First-principles data

At the r²SCAN level, Li4Bi2NbSbO12 [Imm2] (remark: doubtful: it includes the strain energy of another functional's geometry) shows an energy of mixing from Li2BiNbO6 and Li2BiSbO6 in the Amm2 structure of 1.130 meV/atom.